At the r2SCAN level, the antipolar Pbca phase of ZrO$_{2}$ with Ga and V substituted on 3.12% and 3.12% of the cation sites, respectively (relaxed lattice parameters and positions (zero stress), one Zr$_{30}$GaVO$_{64}$ SQS, no configurational averaging) (remark: not checked against measurements) shows a theoretical energy band gap (counting any defect levels) of 2.06 eV. At the r2SCAN level, Ca/Ge co-substituted GaN in the layered hexagonal phase, kept flat, with cation-site fractions of 12.5% and 12.5%, respectively (relaxed lattice parameters and positions (zero stress), one Ga$_{36}$Ca$_{6}$Ge$_{6}$N$_{48}$ SQS, no configurational averaging) (remark: the same calculation in HSE06 missed its lab check) shows a theoretical energy band gap (counting any defect levels) of 1.30 eV.